Calculated properties

Ir growth on Ir(100) by thermal ALD with (EtCp)Ir(chd)–O$_2$–H$_2$ cycles, doses: 10 Pa for 2 s then 100 Pa for 10 s then 100 Pa for 10 s, with 5 s purges, chd: 1,3-cyclohexadiene by a mean-field microkinetic model on r2SCAN+rVV10//rev-vdW-DF2 (worse than guessing on published processes) (remark: this model missed its lab check; the model has no sink for the precursor's carbon, so any that stays limits growth; self-limited growth) -> net Ir growth per cycle at 300 °C 2.6 atoms/nm², net Ir growth per cycle at 400 °C 1.8 atoms/nm²
IrSi deposition on the Si-terminated (011) face of IrSi (indexed with b < a < c) by thermal ALD with successive exposures to (η5-cyclopentadienyl)bis(η2-ethene)iridium(I) and SiH$_3$N(CH$_3$)$_2$, doses: 10 Pa for 2 s then 100 Pa for 10 s, with 5 s purges by a mean-field microkinetic model on optB88-vdW//rev-vdW-DF2 (worse than guessing on published processes) (remark: this model missed its lab check; growth from the precursor alone may be false; the model has no sink for the precursor's carbon, so any that stays limits growth; no growth of IrSi, with solid C favoured; that may be false, as this functional puts deposition too far uphill) -> net Ir growth per cycle at 200 °C 0.0091 atoms/nm², net Si growth per cycle at 200 °C 0.015 atoms/nm²